Computed values

| crystal | symmetry | theory | remark | net moment [μB/atom] |
|---|---|---|---|---|
| calcite (calcium carbonate) | - | r2SCAN+rVV10 | - | 0.0 |
| Ba<sub>8</sub>ZnSn<sub>7</sub>O<sub>16</sub> | Cm, no. 8 | r2SCANh | - | 0.0 |
| Sm<sub>4</sub>RhCu<sub>3</sub> | Pmm2, no. 25 | DFT (r2SCAN) | 4f moments left out | 0.0 |
| MgZn4S5 | P3m1 | DFT (r2SCAN) | - | 0.0 |
| In<sub>31</sub>SnN<sub>32</sub> | Pm-3m, no. 221 | r2SCANh | - | 0.0 |
| SrCu3Al5 | Pnma | DFT (r2SCAN) | - | 0.0 |
| MnP-type platinum monogermanide | - | r2SCAN+rVV10 | - | 0.0 |
| rock-salt lanthanum monophosphide | Fm-3m, no. 225 | DFT (r2SCAN) | - | 0.0 |
| ordered Ba<sub>0.5</sub>Ca<sub>0.5</sub>In<sub>2</sub>Se<sub>4</sub> | Fddd, no. 70 | hybrid DFT (HSE06) | - | 0.0 |
| Bi<sub>15</sub>GaV<sub>16</sub>O<sub>64</sub> | I-4m2, no. 119 | DFT (r2SCAN) | - | 0.0 |
| trigonal GST225 | - | r2SCAN+rVV10 | - | 0.0 |
| NbMo2O6 | P42nm | r2SCAN+U+rVV10 | - | 0.0 |
| CaCo<sub>2</sub>Ga<sub>3</sub> | Cmcm, no. 63 | DFT (r2SCAN) | - | 0.0 |
| K2NaInSb2 | Cmce | hybrid DFT (HSE06) | - | 0.0 |
| Ag<sub>3</sub>SnAs<sub>7</sub> | P2<sub>1</sub>/m, no. 11 | DFT (r2SCAN) | - | 0.0 |
| Ba<sub>24</sub>Sr<sub>11</sub>YbO<sub>36</sub> | Pmm2, no. 25 | DFT (r2SCAN) | the magnetic order is undecided | 0.0 |